DFT results

the reaction Ru(cymene)(chd)* → Ru(cyclo[CH2CHCHCHCHCH])(cymene)* + H* on Ru(0001) precovered with 3.8 NH per nm² (1.59 nm² cell, chd: 1,3-cyclohexadiene, cymene: p-cymene) was studied in optB88-vdW//rev-vdW-DF2 (remark: the same calculation in rev-vdW-DF2 missed its lab check on clean surfaces' barriers; it binds differently on the clean surface), where its E_TS(covered) − E_TS(clean), both relative to the gas phase equals 0.82 eV.
Within r2SCAN+rVV10//rev-vdW-DF2, SiCH3* → CH3* + Si* on Mo(110) precovered with 12.5 C/nm² (1.12 nm² cell) (remark: the same calculation in rev-vdW-DF2 missed its lab check on clean surfaces' barriers; the layer has a lower arrangement that the search missed; the barrier may be too high, as the path starts above the reactants' lowest state; the surface itself rearranges; counts from the reactant's rearranged layer; the top may be too high, as its layer is in a higher form than the reactant's; may include a further rebuilding of the surface; the barrier may be too low, as DFT didn't follow the whole path) is found to have an E_TS(covered) − E_TS(clean), both relative to the gas phase of 0.18 eV.
the reaction Rh(acac)(CO)2* → Rh(CH3C(O)CHC(CH2)O)(CO)2* + H* on Rh(111) precovered with 10.2 Si per nm² (1.57 nm² cell, acac: acetylacetonate) was studied in rev-vdW-DF2 (remark: this method missed its lab check on clean surfaces' barriers; it binds differently on the clean surface), where its E_TS(covered) − E_TS(clean), both relative to the gas phase equals 0.99 eV.